Computed values

## Y4PdPtAl2 [Pmm2, #25]
PBEsol results
DOS near EF (about ±0.2 eV): 0.980 states/eV per atom

## AgScSe2 [P4_2/m, #84]
r²SCAN results
bulk elastic modulus: 12 GPa

## Ti4CoNiAl5 [Pm, #6], (010) plane strained biaxially by -2%
HSE06 results
remark: doubtful
energy relative to the unstrained structure: 9.019 meV/atom

## Ti3RuPt2Si3 [P3m1]
PBEsol results
enthalpy of formation: -0.51 eV per atom